First-principles data

PBEsol predicts that Si replacing Ti in rhombohedral TiMg2GeO6 [R3, no. 146] (1 in 4) has a substitution energy of 1.05 eV.

PBEsol gives Ta replacing Zr in trigonal Zr2HfN3 [P-3m1, no. 164] (25% Ta) a lattice constant a of 3.183 Å, a lattice constant c of 7.802 Å, a mean distance from the doped site to its 6 nearest neighbours of 2.207 Å and a change in volume per atom of -2.067 %.